Computed values

ordered W<sub>0.5</sub>Mo<sub>0.5</sub>O<sub>3</sub> (space group P4mm), N dopant on an O site (next to 1 W), 4.17% N by DFT (PBEsol) -> lattice parameter along the a axis 5.314 angstrom, c-axis length 3.963 angstrom, average distance from the dopant site to its nearest neighbor 1.803 angstrom, relative variation of the volume per atom 0.366 %
InAl3As4 (space group Cm), Zn substituting for Al (site 1 of 3), 8.33% Zn by DFT (PBEsol) -> lattice parameter along the a axis 13.57 angstrom, b-axis length 4.068 angstrom, c-axis length 7.070 angstrom, mean dopant-site bond length (CN = 4) 2.453 angstrom, relative variation of the volume per atom -0.320 %
ordered Cd<sub>0.5</sub>Hg<sub>0.5</sub>S<sub>0.5</sub>Te<sub>0.5</sub> (space group R3m) by DFT (PBEsol) -> lattice parameter along the a axis 4.370 angstrom, c-axis length 21.43 angstrom
PdNiSi4 (space group R-3m) by DFT (PBEsol) -> lattice parameter along the a axis 3.938 angstrom, c-axis length 19.40 angstrom
ordered CdS<sub>0.5</sub>Se<sub>0.5</sub> (space group P-4m2), I dopant on a S site, under +3% of biaxial strain in the (001) plane, 1 in 8 by DFT (PBEsol) -> lattice parameter along the a axis 4.341 angstrom, c-axis length 5.864 angstrom, mean dopant-site bond length (CN = 4) 3.006 angstrom, relative variation of the volume per atom 3.080 %
zinc-blende HfC (space group F-43m) by DFT (PBE) -> lattice parameter along the a axis 5.040 angstrom
MnZnTe<sub>2</sub> (space group Pnnm) by DFT-LDA -> lattice parameter along the a axis 5.354 angstrom, b-axis length 7.254 angstrom, c-axis length 4.161 angstrom, ρ 7.717 g/cm³, mean nearest-neighbour distance 2.686 angstrom, min. internuclear distance 2.677 angstrom
rhombohedral Al<sub>4</sub>C<sub>3</sub>, Hg dopant on an Al site (site 1 of 2), 1 in 16 by DFT (PBEsol) -> lattice parameter along the a axis 3.366 angstrom, c-axis length 25.42 angstrom, mean dopant-site bond length (CN = 4) 2.246 angstrom, relative variation of the volume per atom 3.405 %
GaAl2InO6 (space group R3) by r2SCAN meta-GGA -> lattice parameter along the a axis 5.026 angstrom, c-axis length 13.41 angstrom
TiMoN<sub>2</sub> (space group P3m1), O dopant on a N site (site 2 of 4), 25% O by DFT (PBE) -> lattice parameter along the a axis 2.861 angstrom, c-axis length 11.26 angstrom, mean dopant-site bond length (CN = 6) 2.228 angstrom, relative variation of the volume per atom 0.540 %
Cd5STe4 (space group R3m), Sb substituting for Te (site 1 of 4), 8.33% Sb by DFT-LDA -> lattice parameter along the a axis 4.435 angstrom, c-axis length 54.72 angstrom, mean dopant-site bond length (CN = 4) 2.703 angstrom, relative variation of the volume per atom -0.372 %
Sn<sub>2</sub>CGe (space group P6<sub>3</sub>mc) by DFT (PBEsol) -> lattice parameter along the a axis 3.898 angstrom, c-axis length 13.25 angstrom, ρ 6.136 g/cm³, mean nearest-neighbour distance 2.315 angstrom, min. internuclear distance 2.196 angstrom
Pb3Se2Te (space group C2/m) by DFT (PBE) -> lattice parameter along the a axis 7.779 angstrom, b-axis length 13.43 angstrom, c-axis length 4.470 angstrom
ordered In<sub>0.5</sub>Ga<sub>1.5</sub>O<sub>3</sub> (space group Cm), Si dopant on a Ga site (site 2 of 3), 16.7% Si by DFT (PBE) -> lattice parameter along the a axis 12.88 angstrom, b-axis length 3.186 angstrom, c-axis length 5.969 angstrom, mean dopant-site bond length (CN = 4) 1.672 angstrom, relative variation of the volume per atom 0.823 %
cristobalite-type BPO<sub>4</sub>, Sn dopant on a P site, 1 in 5 by r2SCAN meta-GGA -> lattice parameter along the a axis 4.441 angstrom, c-axis length 6.792 angstrom, mean dopant-site bond length (CN = 4) 1.936 angstrom, relative variation of the volume per atom 6.061 %
Al5BN6 (space group R3), Ge substituting for B, 1 in 4 by r2SCAN meta-GGA -> lattice parameter along the a axis 5.274 angstrom, c-axis length 14.78 angstrom, mean dopant-site bond length (CN = 4) 2.036 angstrom, relative variation of the volume per atom 3.384 %
ordered PtGe<sub>0.375</sub>Si<sub>0.625</sub> (space group Pm), Bi dopant on a Ge site (next to 2 Ge and 6 Pt), 1 in 6 by r2SCAN meta-GGA -> lattice parameter along the a axis 5.723 angstrom, b-axis length 7.325 angstrom, c-axis length 6.131 angstrom, mean dopant-site bond length (CN = 8) 2.866 angstrom, relative variation of the volume per atom 2.885 %
ZrTiC2 (space group R-3m) by DFT (PBEsol) -> lattice parameter along the a axis 3.181 angstrom, c-axis length 15.49 angstrom
inverse perovskite LiBaF<sub>3</sub>, Ca dopant on a Ba site, 1 in 8 by DFT (PBE) -> lattice parameter along the a axis 4.046 angstrom, relative variation of the volume per atom 0.126 %
ordered Sc<sub>0.6</sub>Ga<sub>0.4</sub>N (space group I4/mmm) by DFT (PBEsol) -> lattice parameter along the a axis 3.107 angstrom, c-axis length 21.90 angstrom, ρ 5.410 g/cm³, mean nearest-neighbour distance 2.162 angstrom, min. internuclear distance 2.153 angstrom
Sn2GeSeTe2 (space group P3m1) by DFT (PBEsol) -> lattice parameter along the a axis 4.263 angstrom, c-axis length 10.63 angstrom
In<sub>2</sub>AlAsSb<sub>2</sub> (space group Imm2) by r2SCAN meta-GGA -> lattice parameter along the a axis 4.415 angstrom, b-axis length 13.34 angstrom, c-axis length 6.255 angstrom, ρ 5.184 g/cm³, mean nearest-neighbour distance 2.623 angstrom, min. internuclear distance 2.547 angstrom
Tl3AsS3 (space group R3m), Si substituting for As, 1 in 4 by DFT (PBEsol) -> lattice parameter along the a axis 9.513 angstrom, c-axis length 6.838 angstrom, mean dopant-site bond length (CN = 3) 2.053 angstrom, relative variation of the volume per atom -0.185 %
CaMgAsBr (space group Pmm2), Te dopant on an As site, 1 in 8 by DFT (PBE) -> lattice parameter along the a axis 4.714 angstrom, b-axis length 4.815 angstrom, c-axis length 5.959 angstrom, mean dopant-site bond length (CN = 4) 2.955 angstrom, relative variation of the volume per atom 0.919 %